Simulation summary

r2SCAN+rVV10 run on NaCl-type YP finished: bulk modulus = 92 GPa
r2SCAN+rVV10 run on Cu2MgSnTe4 [I-42m, no. 121] finished: density = 5.48 g/cm³, energy above competing phases = 28 meV/atom, cohesive energy = 3.28 eV/atom
DD-RSH-CAM run on α-LiSiON finished: calculated band gap = 8.8 eV
r2SCAN meta-GGA run on NiP4 [P21/c] finished: volume = 15 Å³/atom
HSE06 hybrid DFT run on AgHg2AlS4 [I-42m, no. 121] finished: calculated least direct gap = 1.57 eV, calculated band gap with spin-orbit coupling = 1.54 eV
r2SCAN+rVV10 run on ZnIn2Te4 [I-4, no. 82] finished: calculated least direct gap = 1.33 eV; vs experimental value: smallest direct gap = 1.87 eV (reflectivity)
r2SCAN meta-GGA run on BeAl2SiN4 [I-42m, no. 121], (101)-oriented surface finished: surface energy = 3.1 J/m2
r2SCAN+rVV10 run on CaIn2O4 [Fd-3m, no. 227] finished: net moment = 0.0 μB/atom
r2SCAN meta-GGA run on MgBe2Te3 [Cmc21, no. 36] finished: net moment = 0.0 μB/atom
r2SCAN+U run on Ag3CoF6 [P21/c, no. 14] finished: density = 6.03 g/cm³, energy above competing phases = -4 meV/atom
r2SCAN meta-GGA run on BaBAsO5 [P3121, no. 152] finished: energy of formation = -2.4 eV/atom
r2SCAN+U run on Y3VO6 [Cmc21, no. 36] (remark: the magnetic order is undecided) finished: largest atomic moment = 1.45 μB, magnetisation = 0.17 T, lead of parallel spins over the best other order = 0.0 meV per magnetic atom
r2SCAN meta-GGA run on Sc5Ni2Sb [I4/mcm] finished: volume = 20 Å³/atom
HSE06 hybrid DFT run on Cu2AlBSe4 [I-4, no. 82] finished: calculated least direct gap = 2.64 eV
PBEsol+Gutzwiller run on Ti4GeN3 [P63/mmc], bands: pbesol finished: mass enhancement by the Gutzwiller approximation = 1.07, electronic heat capacity coefficient γ by the Gutzwiller approximation, per formula unit = 10.2 mJ/(mol K²), root-mean-square local moment along one axis by the Gutzwiller approximation, on the most magnetic site = 1.523 μB
r2SCAN meta-GGA run on Mn6NiPdN2 [P4/mmm] finished: volume = 12 Å³/atom
r2SCAN meta-GGA run on ZrFe6Sn6 [P6/mmm, no. 191] finished: shear modulus = 67 GPa, Young's modulus = 168 GPa
r2SCAN meta-GGA run on KClO2 [Cmcm, no. 63], (101)-oriented surface (remark: perhaps lowered by a distortion) finished: surface energy = 0.0 J/m2
diffusion Monte Carlo on cohesion (with LDA's fixed nodes) run on Ca3Al3N5 [P-1, no. 2] finished: cohesive energy by diffusion Monte Carlo = 5.06 eV per atom
r2SCAN meta-GGA run on TiCoSi [Pnma, no. 62] finished: volume = 13 Å³/atom
r2SCAN meta-GGA run on AgRhS2 [R3m, no. 160] finished: net moment = 0.0 μB/atom
r2SCAN meta-GGA run on ZrSnTe4 [P2/m, no. 10], (001)-oriented surface finished: work function = 5.5 eV
r2SCAN meta-GGA run on Sc2Ti2O7 [C2/m, no. 12], (111)-oriented surface finished: ionization energy = 6.9 eV
r2SCAN meta-GGA run on RbCuO [I4/mmm, no. 139] finished: mean voltage with Li down to 1.5 V = 1.61 V, capacity for Li down to 1.5 V = 108 mAh/g, change of volume with Li down to 1.5 V = -4 %, share of the capacity that fully reducing Cu could supply = 100 %
r2SCAN meta-GGA run on Fe5Pt3 [Cmmm] finished: shear modulus = 54 GPa, Young's modulus = 149 GPa
r2SCAN meta-GGA run on TmNiGa [Pnma], (201) surface, no spin finished: surface energy = 1.5 J/m2
r2SCAN meta-GGA run on MgSnP2 [I-42d] finished: net moment = 0.0 μB/atom
r2SCAN+rVV10 run on 1T-CrS2 finished: net moment = 0.7 μB/atom
r2SCAN meta-GGA run on Mg2Ge3O8 [P63mc, no. 186] finished: energy of formation = -2.2 eV/atom
r2SCAN+rVV10 run on AgZn2GaS4 [I-4, no. 82] finished: energy of formation = -0.8 eV/atom
r2SCAN meta-GGA run on GdNi3 [R-3m, no. 166], (10-11)-oriented surface finished: surface energy = 1.8 J/m2
AFQMC on cohesion (against r2SCAN) run on CaAl2Se2S2 [Ama2, no. 40] finished: correction by AFQMC to the cohesive energy = 0.04 eV per atom